Calculated properties

orthorhombic ScAlNb2O8 [C222] was studied in DFT-r2SCAN, where its volume equals 12.3 Å³/atom.
orthorhombic TaNb2Si6 [C222] was studied in PET-OMat-S (machine-learned potential), where its Voigt–Reuss–Hill shear modulus equals 126.2 GPa, its VRH Young's modulus equals 305.3 GPa, its highest Γ-point phonon frequency of the simulation cell equals 391.4 cm⁻¹ and its excess enthalpy over a mechanical mixture of P6222 TaSi2 and P6222 NbSi2 equals -2.439 meV/atom.
Within HSE06@PBE, the (110) tetragonal CsTlClBr surface [P4mm] (6.9-Å-thick slab) is found to have an electron affinity (EA) of 1.38 eV.
orthorhombic PtNiAlAs [Pmn21] was studied in DFT-PBE, where its average DOS within approximately ±0.2 eV of the Fermi level equals 0.318 states/eV per atom.
the (0001) trigonal tellurium surface (9.9-Å-thick slab) was studied in r2SCAN+rVV10 (remark: doubtful: it includes the strain energy of another functional's geometry), where its surface energy σ equals 0.57 J/m2.
Within DFT (LDA), the (11-20) trigonal barium silicide surface (8.2-Å-thick slab) is found to have an average DOS within approximately ±0.2 eV of the Fermi level of 0.401 states/eV per atom.
Within DFT-PBE, the (100) tetragonal rutile vanadium(IV) oxide surface (9.1-Å-thick slab) (remark: doubtful: it includes the strain energy of another functional's geometry) is found to have a surface energy σ of 0.59 J/m2.
The point defect In_Si in a sheet of SiTe2 (silicon ditelluride) (with 8.33% indium) was studied in DFT (LDA) (remark: doubtful: the k-mesh, or the interpolation on it, may be too coarse), where its average DOS within approximately ±0.4 eV of the Fermi level equals 0.506 states/eV per atom.
Within HSE06@PBE, the (110) surface of AlN [F-43m] (13.9 Å film) is found to have an ionization potential (IP) of 6.58 eV. As measured, AlN (P63mc) has an ionisation energy of 9.5 eV (air-exposed epitaxial film, unchanged after sputter and anneal, synchrotron ARUPS).
Within DFT-PBEsol, the point defect V_P^{0} (next to 2 In and 4 Y) in cubic Y3InP4 [Pm-3m] (supercell of 32 atoms) is found to have an average DOS within approximately ±0.4 eV of the Fermi level of 0.258 states/eV per atom.
A 2D slab of ordered BiBr0.5Cl2.5 was studied in DFT-r2SCAN (remark: doubtful), where its electron affinity (EA) equals 4.25 eV.
The point defect B_C in 2H-carborundum [P63mc] (1/18 substitution) was studied in SevenNet-0 (machine-learned potential), where its energy of substitution equals 1.64 eV.
A 2D slab of trigonal PtSeTe [P3m1] (4-layer) was studied in rev-vdW-DF2 (remark: doubtful), where its electron work function equals 5.41 eV.
Within optB86b-vdW, a 2D slab of rhombohedral ordered GaTe0.5Se0.5 [R3m] (2-layer) (remark: doubtful) is found to have an electron affinity (EA) of 4.07 eV.
A sheet of WAsBr [P63mc] (3 layers) was studied in r2SCAN+D3(BJ), where its energy of cleavage equals 0.84 J/m2.
the (111) δ′-LiAl3 surface (14.0-Å-thick slab) was studied in PBE+D3, where its average DOS within approximately ±0.2 eV of the Fermi level equals 0.391 states/eV per atom.
Within r2SCAN+D3(BJ), a 2D slab of monoclinic ordered Hf0.8Zr0.2Se2 [C2/m] (1 ML) is found to have an energy of cleavage of 0.34 J/m2.
Within rVV10, a (001)-oriented surface of tetragonal WGe2 (tungsten digermanide) [I4/mmm] (12.4-Å-thick slab) is found to have an average DOS within approximately ±0.2 eV of the Fermi level of 0.752 states/eV per atom.
Within PBE+D3(BJ), rhombohedral ScSbSe2Te [R3m] is found to have a min. optical phonon freq. at Γ (imag. as negative) of 51.80 cm⁻¹.
Within DFT (LDA), a (110)-oriented surface of GaSb (gallium(III) antimonide) (11.0-Å-thick slab) is found to have an electron affinity (EA) of 4.37 eV. When it is measured, the electron affinity is 4.06 eV (single crystal, (110) face, photoelectric threshold minus gap).
Within DFT-PBEsol, trigonal Na3S2O [P3] is found to have an average electron effective mass of 0.31 m_e.
The (010) surface of CoPtSi2 [Pmc21] (17.7 Å film) was studied in DFT-PBEsol, where its average DOS within approximately ±0.2 eV of the Fermi level equals 0.293 states/eV per atom.
Within DFT-PBEsol, a 2D slab of monoclinic TaSnTe4 [P2/m] (1 ML) (remark: doubtful) is found to have an average DOS within approximately ±0.2 eV of the Fermi level of 0.318 states/eV per atom.
Within RPBE, triclinic In10SbP3As6 [P1] (remark: doubtful: it includes the strain energy of another functional's geometry) is found to have an excess enthalpy over a mechanical mixture of C2 In5P2As3 and C2 In5Sb2As3 of 7.609 meV/atom.